Computed values

C₁₃H₇Cl₃O₂ (P1̄, triclinic) was studied in r2SCAN+rVV10, where its second-order elastic constant C24 equals -2.9 GPa, its second-order elastic constant C25 equals -0.4 GPa, its second-order elastic constant C26 equals 1.0 GPa, its second-order elastic constant C34 equals 4.0 GPa, its second-order elastic constant C35 equals -2.6 GPa and its second-order elastic constant C36 equals -2.2 GPa.

Within r2SCAN, La₅ZnSn₂ (I4/mcm, tetragonal) is found to have a second-order elastic constant C11 of 81.7 GPa, a second-order elastic constant C12 of 19.4 GPa, a second-order elastic constant C13 of 37.8 GPa, a second-order elastic constant C33 of 38.6 GPa, a second-order elastic constant C44 of 22.9 GPa and a second-order elastic constant C66 of 21.8 GPa.

Within r2SCAN, Rh₂PdPt₆ (C2/m, monoclinic) is found to have a second-order elastic constant C44 of 71.3 GPa, a second-order elastic constant C55 of 146 GPa, a second-order elastic constant C66 of 52.2 GPa, a second-order elastic constant C15 of -12.9 GPa, a second-order elastic constant C25 of -37.2 GPa and a second-order elastic constant C35 of -18.2 GPa.

Y2Cu5Al5 (Pmmm) was studied in r2SCAN, where its second-order elastic constant C44 equals 68.9 GPa, its second-order elastic constant C55 equals 87.6 GPa and its second-order elastic constant C66 equals 81.7 GPa.

Within r2SCAN, FeNi₉Ge₂ (P4/mmm, tetragonal) is found to have a second-order elastic constant C11 of 311 GPa, a second-order elastic constant C12 of 159 GPa, a second-order elastic constant C13 of 165 GPa, a second-order elastic constant C33 of 303 GPa, a second-order elastic constant C44 of 126 GPa and a second-order elastic constant C66 of 125 GPa.

Mn2Fe (C2/c) was studied in r2SCAN, where its second-order elastic constant C11 equals 150 GPa, its second-order elastic constant C12 equals 80.9 GPa, its second-order elastic constant C13 equals 15.5 GPa, its second-order elastic constant C22 equals 203 GPa, its second-order elastic constant C23 equals 7.9 GPa and its second-order elastic constant C33 equals 221 GPa.

Within r2SCAN, ZrCoNiZn (F-43m) is found to have a second-order elastic constant C11 of 212 GPa, a second-order elastic constant C12 of 121 GPa and a second-order elastic constant C44 of 79.9 GPa.

Within r2SCAN, Nb14PtSn (Cmmm) is found to have a second-order elastic constant C44 of 60.8 GPa, a second-order elastic constant C55 of 33.8 GPa and a second-order elastic constant C66 of 44.6 GPa.